First-principles data

| crystal | system | method | remark | result |
|---|---|---|---|---|
| H/GaN(000-1) | neutral Mg atom on Ga's site, H on 3 of every 4 surface atoms, 1.05 nm² slab cell | HSE06-D3(BJ)//r2SCAN+rVV10 | r2SCAN+rVV10 missed its lab check; its electronic state is in doubt; may include the trapping of the dopant's carrier; the polar slab has an unscreened field | segregation energy, 6th atomic layer → 2nd atomic layer (negative = favourable) -1.03 eV; E(layer 4) − E(layer 6) -0.68 eV |
| NaTl-type LiZn | r2SCAN-optimized geometry | LAK + Boltzmann transport with a constant relaxation time | the same calculation in r2SCAN missed its lab check on Hall coefficients for a constant mean free path | ordinary RH at 295 K (low-field limit, negative if electron-like) 0.816 ×10⁻¹⁰ m³/C |
| amorphous La2Si2O7 | reaction La-O + H2O → La-OH + H-O of one molecule with one La-O bond, at one 2.16 Å bond picked for a low transition state, with the attacked La bonded to 6 O, and the leaving O to 3 La at angles of 127° and 138° to the bond, before the molecule comes | r2SCAN+rVV10 | a learned potential made the glass | Bader effective charge of the La being attacked 2.17 e; Bader charge on the leaving O atom -1.31 e |
| Ag-substituted Ru(0001) (one host atom replaced in the top layer) | - | RPBE on rescaled rev-vdW-DF2 geometries | the same calculation in rev-vdW-DF2 missed its lab check on pure metals | substitution energy of Ag for Ru relative to bulk Ag and bulk Ru 0.15 eV; ΔE_seg (this site minus the equivalent site at 4.2 Å depth) -1.59 eV |